Simulation summary

Formula & Case & Functional & Remark & Vertical IP [eV] & Adiabatic ionisation energy [eV] & VEA [eV] & EA (adiabatic) [eV] & VDE of the anion [eV] \\
\hline
gaseous LaS & name: lanthanum monosulfide & PBE0-D3(BJ)//ωB97X-D3(BJ) & not checked against measurements & 5.65 & 5.58 & 1.19 & 1.20 & 1.24 \\